formula; symmetry; system; functional; remark; result
SiHCl3_ad on the NiSi(111) facet terminated by both Ni and Si and already bearing Cl adatoms at an areal density of 6.9 nm⁻²; -; 1.16 nm² cell; r²SCAN+rVV10//rev-vdW-DF2; the same calculation in rev-vdW-DF2 missed its lab check on clean surfaces; "adsorption energy E_ads (negative = bound) -0.40 eV; E_ads − E_ads(clean surface), positive if weaker 0.03 eV"
3C-carborundum; -; Rh_Si, 3C polytype, charge 0, spin 1/2, about C3v symmetry, nucleus: Si with 4 C at 1.86 to 1.89 Å, 3.1 Å from the atom with the most spin, mean of 3 alike; r²SCAN on HSE06 geometries; -; spin-up minus spin-down electron count in the atom's Voronoi cell 0.009 electrons
amorphous Ga-Zn oxide (Ga:Zn = 1:5); -; "Zn atom (bonded to 4 O; 3.84 Å from the defect) at an O vacancy holding one H (charge +1; as H on metal; the missing O was bonded to 1 Ga and 2 Zn; nearest metals Zn at 1.7 Å, Zn at 1.9 Å, Ga at 2.4 Å, Zn at 2.8 Å and Zn at 2.8 Å)"; LAK on r²SCAN geometries; "such values missed their lab check; a learned potential made the glass"; electric quadrupole interaction constant C_Q(⁶⁷Zn) -15.6 MHz
2H-aluminium nitride; -; Zr_Al-Mg_Al associate, charge +1, spin 1/2, about Cs symmetry, nucleus: Al with 4 N at 1.87 to 1.91 Å, 1.91 Å from the atom with the most spin; PBEsol on HSE06 geometries; -; "quadrupole coupling constant C_Q(²⁷Al) 4.35 MHz; spin-up minus spin-down electron count in the atom's Voronoi cell 0.000 electrons"
initially clean Rh(111) after adsorption of 16.1 Cl atoms per nm²; -; removal of one surface atom as RhCl2(g), 0.75 nm² cell; RPBE//r²SCAN+rVV10; "not checked against measurements; a rebuilt layer, which a real surface needn't reach; an upper bound; r2SCAN+rVV10's magnetism here may be an artefact"; E_removal (easiest site found, any ligands from the surface) 1.58 eV
hydrogenated amorphous silicon (a-Si:H) containing 10% hydrogen (H12Si108 supercell); -; reaction Si-Si + CH3OH → Si-OCH3 + H-Si of one molecule with one Si-Si bond, at one 2.45 Å bond picked for a low transition state, with the attacked Si bonded to 1 H and 3 Si, and the leaving Si to 4 Si at angles of 109°, 119° and 122° to the bond; PBE0-D3(BJ) on r²SCAN+rVV10 geometries; "barely checked against measurements; a learned potential made the glass; some cells of the glass have a lower form; probably about 0.2 eV too low, to judge by coupled cluster on molecules"; barrier height ΔE‡ relative to the infinitely separated molecule and glass 0.46 eV
H_i in the interfacial region of Al2O3 on Ge(001); -; 0.2 Å into the Ge from interface 1, the upper (001) face of Ge against Al2O3, bonded to 1 O at charge +1, bonded to 1 Ge at charge -1; HSE; "one site in one model; one charge is only metastable; its depth differs with its charge; this method missed its lab check"; "E_t − E_v (+1/-1), Ge 0.84 eV; (+1/-1) charge transition level below the CBM of Ge -0.18 eV; defect level (+1/-1) above E_V of a-Al2O3 3.12 eV; CTL (+1/-1) depth below the a-Al2O3 CBM 2.32 eV"
bixbyite indium sesquioxide; -; N_O-Mg_In associate, in its lowest form at each charge; DD-r²SCAN; not checked against measurements; "relaxation volume in charge state +1 with the Fermi level at the valence band maximum -0.4 Å³; charge-state +1 relaxation volume, Fermi level pinned to the conduction band edge 5.3 Å³"
rutile stannic oxide; -; V_Sn-Ta_Sn associate, charge -2, spin 1/2, about C1 symmetry, nucleus: Sn with 6 O at 1.93 to 2.12 Å, 2.1 Å from the atom with the most spin; PBEsol on HSE06 geometries; -; spin-up minus spin-down electron count in the atom's Voronoi cell -0.006 electrons
dissociation of aqueous [Ba(C2O4)(H2O)8] into [Ba(C2O4)(OH)(H2O)6]⁻, H⁺ and H2O; -; ligand, in any protonation state: oxalate; PBE0-D3(BJ)/SMD//B3LYP-D4 with no outer waters and a literature proton hydration energy; "the same calculation in ωB97M-V/SMD missed its lab check; the method's mean absolute error on like measurements is 4.1 log units"; pKa (25 °C) 17.6
near-interface As-Ga3 dangling bond for HfO2 on GaAs(110); -; 1.2 Å into the GaAs from interface 2, the lower (110) face of GaAs against HfO2, total charge +1, reaction: As-H → bare As + H in a nearby bond; HISS + transition-state theory with a kT/h prefactor; "one path at one site in one model; the bonds that change differ from those named; a carrier stays in the bands, so the reacting atoms have another charge; not checked against measurements"; "log10 of the ZPE-corrected forward rate constant in s⁻¹ at 125 °C -6.8; log10 of the ZPE-corrected forward rate constant in s⁻¹ at 400 °C 1.5; log10 of the ZPE-corrected reverse rate constant in s⁻¹ at 125 °C -6.8; log10 of the ZPE-corrected reverse rate constant in s⁻¹ at 400 °C 1.5"
iridium monosilicide (IrSi); Pnma, #62; Bi_Si; PBEsol on r²SCAN geometries; not checked against measurements; Bi impurity formation energy, referenced to bulk Bi and bulk Si 2.91 eV